Calculated properties

Crystal & Space group & System & Method & Remark & Result \\
\hline
orthorhombic AlBa2Sb(010) slab & Amm2, no. 38 & 5.2-Å-thick slab & PBE+D3(BJ) & - & E_vac − E_CBM 2.1 eV \\
Mg3ZnO4 & C2/m & (010) surface, 4.5 Å film & DFT-PBE & doubtful: it includes the strain energy of another functional's geometry & E_surf 2.1 J/m2 \\
trigonal NiPdSi & P31m, no. 157 & neutral palladium-on-nickel antisite defect, 27-atom cell, chemical potentials of the pure elements & DFT-PBE & - & E_f 0.0 eV \\
cubic CdH2 & Fm-3m, no. 225 & - & r2SCAN+D3(BJ)-ATM & - & atomic volume 11 Å3/atom \\